At the r²SCAN+rVV10 level, a free-standing (111) film of 5 cation layers cut from non-polar orthorhombic (Pbcn) ZrO2 (indexed on a 5.0 × 5.6 × 5.2 Å cell, in-plane lattice relaxed, with areas as cut, bare) (remark: not checked against measurements; the Pbcn crystal isn't quite a minimum; the film left that phase as it relaxed, and what it became depends on the search) shows an effective coordination number in cation layer 1 from the surface, averaged over both faces of 6.4, an effective coordination number in cation layer 2 from the surface, averaged over both faces of 6.7 and an effective coordination number in cation layer 3 from the surface, averaged over both faces of 6.6.

According to r²SCAN+rVV10, a slab model of the monoclinic HfO<sub>2</sub> (111) surface (P21/c, free-standing, 5 cation layers) (HCl uptake: 1 per 49 Å² per face) (remark: not checked against measurements) has an effective coordination number in cation layer 1 from the surface, averaged over both faces of 5.9, an effective coordination number in cation layer 2 from the surface, averaged over both faces of 6.6 and an effective coordination number in cation layer 3 from the surface, averaged over both faces of 6.8.

At the r²SCAN+rVV10 level, a slab model of the orthorhombic Pca21 Hf<sub>0.5</sub>Zr<sub>0.5</sub>O<sub>2</sub> (011) surface (free-standing, 4 cation layers) (polar axis: c, ordering: alternate Hf and Zr planes, adsorbates: none) (remark: not checked against measurements; it may have no barrier to the lower form; only metastable) shows an ECN of cation layer 1 from the P+ surface of 4.7, an ECN of cation layer 2 from the P+ surface of 6.1, an ECN of cation layer 3 from the P+ surface of 6.1 and an ECN of cation layer 4 from the P+ surface of 5.3.